We ran PBEsol on HSE06 geometries on a Ga-on-As antisite in zinc-blende GaAs (charge -1, spin 1/2, about C3v symmetry, nucleus: As with 4 Ga at 2.44 to 2.48 Å, 3.95 Å from the atom with the most spin, mean of 3 alike) and found that its ⁷⁵As nuclear quadrupole coupling constant is -14.6 MHz and its net spin within the atom's Voronoi cell is 0.036 electrons.

We ran r2SCAN on HSE06 geometries on As on N's site in wurtzite AlN [P63mc] (charge +1, spin 1/2, about C3v symmetry, nucleus: As with 4 Al at 2.27 to 2.47 Å, part of the defect and with the most spin) and found that its ⁷⁵As nuclear quadrupole coupling constant is 297 MHz and its net spin within the atom's Voronoi cell is 0.473 electrons.

We ran DD-PBE0 on HSE06 geometries on the Ge–As complex (Ge_Si–As_Si) in quartz (SiO₂) [P3₂21, trigonal] (charge 0, spin 1/2, about C1 symmetry, nucleus: As with 4 O at 1.73 to 1.86 Å, part of the defect and with the most spin) (remark: this charge is never the stable one) and found that its ⁷⁵As nuclear quadrupole coupling constant is -107 MHz and its net spin within the atom's Voronoi cell is 0.369 electrons.

When As on N's site in beta-Si3N4 [P63/m] (charge -1, spin 1/2, on the N site with 3 Si at a mean 1.74 Å, about C1 symmetry, nucleus: As with 3 Si at 2.15 to 2.25 Å, part of the defect, 2.25 Å from the atom with the most spin) is calculated with r2SCAN on HSE06 geometries (remark: this charge is never the stable one), the ⁷⁵As nuclear quadrupole coupling constant is 46.4 MHz and the net spin within the atom's Voronoi cell is 0.004 electrons.